First-principles data

According to hybrid DFT (HSE06), AuSnBi [P3m1] (remark: doubtful: it includes the strain energy of another functional's geometry) has a formation energy from the elements of 0.01 eV/atom.